Computed values

Q: What does GW (G0W0@r2SCAN) give for Hf<sub>2</sub>O<sub>8</sub>Pb<sub>2</sub>Zr (C2/m, #12)?
A: The theoretical lowest direct band-gap energy E<sub>dir</sub> is 4.949 eV.